First-principles data

Within TASK, interstitial H near the interface of HfO2/SiO2 on Si0.75Ge0.25(001) strained to Si (3.7 Å into the Si0.75Ge0.25 from interface 1, the upper (001) face of Si0.75Ge0.25 against SiO2, bonded to 2 Si at charge +1, bonded to 1 Si at charge -1) (remark: one site in one model; shallow levels aren't counted) is found to have a charge state with minimum formation energy at the Si<sub>0.75</sub>Ge<sub>0.25</sub> VBM of 1 e and a charge state with the lowest formation energy for E<sub>F</sub> at the CBM of Si<sub>0.75</sub>Ge<sub>0.25</sub> of -1 e.
A Si dangling bond (backed by two Si and one Ge, a centre of the Pb family) with added O near the interface of SiO<sub>2</sub> on Si<sub>0.75</sub>Ge<sub>0.25</sub>(001) strained to the silicon lattice (in the Si<sub>0.75</sub>Ge<sub>0.25</sub>, 0.9 Å away from interface 1) was studied in HISS (remark: one site in one model; shallow levels aren't counted; a lower structure may be missing; the passivant also bonds to other atoms; includes a wider rearrangement of the stack; its rebonding leaves an atom further out short of a bond), where its charge state with minimum formation energy at the Si<sub>0.75</sub>Ge<sub>0.25</sub> VBM equals 1 e and its charge state with the lowest formation energy for E<sub>F</sub> at the CBM of Si<sub>0.75</sub>Ge<sub>0.25</sub> equals 0.00 e.